At the hybrid DFT (HSE06) level, an nitrogen vacancy in a stack of a-Ta₂O₅ between two TiN(001) electrodes (interface 1, first electrode layer from the oxide, 1 tantalum and 5 titanium neighbours, N = 8.6×10¹³ cm⁻²) (remark: one site in one model; the oxide holds a little charge at the Fermi level; only its sign was checked against measurements) shows a change in electron barrier height, ΔΦ_B,n (positive = higher EWF) of -0.01 eV.
At the transition-state theory on r2SCAN+rVV10 level, the reaction Hhfac → C5HO2F6* + H* (Hhfac = hexafluoroacetylacetone (enol)) on a-Si₃N₄ with 4.3 NH₂/nm² and 4.3 NH/nm² (10 Pa gas pressure, 1.16 nm² cell) (remark: this method missed its lab check on sticking probabilities; its edge-sharing tetrahedra may be unusually reactive; no saddle was found; one patch of a glass that a learned potential made; the slab has a lower form) shows a log10(r_fwd / s⁻¹) per site at 250 °C, reverse reaction neglected of 4.2.
According to DFT (PBEsol), Sc-substituted polar orthorhombic Hf₀.₅Zr₀.₅O₂ with Sc on 12.5% of cation sites and 3.12% of the O sites vacant to compensate it (relaxed lattice parameters and positions (zero stress), one Hf₁₄Zr₁₄Sc₄O₆₂ SQS, no configurational averaging) (remark: not checked against measurements) has a VRH bulk modulus of 200 GPa and a polycrystalline shear modulus in the Hill approximation of 83 GPa.
At the PBEsol ΔSCF on HSE06 geometries level, an Al atom (bonded to 4 O at 1.70 to 1.80 Å; 2.3 Å from the defect's centre; at the interface) at interstitial H (charge +1; 1.5 Å into the amorphous SiO2 from the interface) in a stack of a-Al₂O₃/a-SiO₂ stack (remark: atoms' shifts narrowly missed their lab check; one small model of the interface; includes a wider rearrangement of the stack; the frozen core made Al's shifts 12% off in test molecules) shows a ΔBE(Al 2p), final-state component, w.r.t. avg. BE inside defect-free a-Al₂O₃ of 0.27 eV.
At the r2SCAN+rVV10 level, a free-standing rutile (P42/mnm) TiO₂(101) slab with 6 cation layers (2×1 cell, with 1 × (O replaced by 2 F) on each face per 50 Å² cell) (remark: not checked against measurements) shows a mean cation–O bond length for 3-coordinate O at the surface of 1.99 Å and a Bader partial charge averaged over surface oxygen atoms bridging 3 cations of -1.20 e.
At the r2SCAN+rVV10 level, a free-standing (101) slab of polar orthorhombic (Pca21) HfO₂ with 16 cation layers (without surface passivation, polar axis along [001], surfaces designated by the film's polarization as cut) (remark: not checked against measurements; the film left that phase as it relaxed, and what it became depends on the search; the phase may yet survive in DFT; a lower form may have been missed) shows an effective coordination number (ECoN) of cation layer 1 from the positive polar face of 4.7, an effective coordination number (ECoN) of cation layer 2 from the positive polar face of 5.8, an effective coordination number (ECoN) of cation layer 3 from the positive polar face of 6.1, an effective coordination number (ECoN) of cation layer 4 from the positive polar face of 6.0, an effective coordination number (ECoN) of cation layer 5 from the positive polar face of 6.1 and an effective coordination number (ECoN) of cation layer 6 from the positive polar face of 6.3.
According to RPBE on rescaled PBEsol geometries, the [11̄1]-oriented step edge on the (110) face of Nb in Im3̄m, cubic (non-reconstructed (6 5 1̄) vicinal slab, 1 ML step height, 14.8 Å terrace width) (remark: such dipoles came out smaller than the few measured ones) has a dipole moment per step-edge period μ_step (positive for a work function decrease) of 0.291 D.
According to r2SCAN+rVV10 on rescaled rev-vdW-DF2 geometries, hydrogen interstitial in the subsurface region of Al(111) (2.0 H nm⁻², minimum-energy site for 2.15 Å ≤ depth ≤ 4.3 Å) (remark: the same calculation in rev-vdW-DF2 missed its lab check on pure metals) has a dissolution energy of hydrogen (reference: 0.5 H₂ gas, negative means exothermic) of 0.64 eV and an energy relative to adsorbed H of 0.43 eV.
At the r2SCAN+rVV10 level, the etch step (*O)2Si(OH)2 + HF(g) → (*O)SiF(OH)2 + *OH (HF breaking the Si-O back bond; once the site has reacted with 1 H2O) on α-cristobalite SiO2(101) with 4.9 single silanols per nm² (1.63 nm² cell) shows a zero-point contribution to the activation barrier measured from the adsorbed reactant of -0.03 eV, a ΔE_ZPE of the transition state vs. separated reactants of 0.06 eV, a zero-point contribution to the adsorption energy of the reactant of 0.09 eV and a ZPE correction to the reaction energy (separated reactants → product) of 0.12 eV.
At the DFT (r2SCAN) level, Al₂Au in Fm3̄m, cubic (C1 (fluorite) structure, fully relaxed tensile deformation in the [111] direction) shows a strain energy at 1% tensile strain of 0.8 meV per atom, a strain energy at 2.5% tensile strain of 4.6 meV per atom, a strain energy at 5% tensile strain of 18.1 meV per atom, a strain energy at 7.5% tensile strain of 40.1 meV per atom, a strain energy at 10% tensile strain of 69.5 meV per atom and a strain energy at 12.5% tensile strain of 104.7 meV per atom.
According to r2SCAN+rVV10 on rev-vdW-DF2 geometries, an ordered monolayer of the carboxylic acid C13H10O2 (R-COOH → RCOO* + ½ H2, R = biphenyl-4-yl) on pristine (111) facet of Cu (4.55 × 10¹⁴ molecules/cm², 2 per cell) (remark: this kind of calculation missed its lab check; such changes were mostly too negative) has a ΔΦ of -1.47 eV.
According to hybrid DFT (HSE06), a Zr-for-Al substitution (ZrAl) in wurtzite AlN in P6₃mc, hexagonal (total magnetic moment 0 μB for q = +1 and 1 μB for q = 0) has a generalised configuration coordinate offset ΔQ between the +1 and 0 charge states of 1.79 amu^½ Å and a largest atomic displacement between the +1 and 0 charge states of 0.16 Å.